Computed values

interstitial H in a-InGaZnO<sub>4</sub> at a reduced density of 5.53 g/cm³, 168-atom sample no. 4, Fermi level at the conduction band minimum, against ½H2 by HSE06 (remark: a learned potential made the glass; not checked against measurements; corrected for the glass's own relaxation) -> site-minimum formation energy, charge +1 -0.99 eV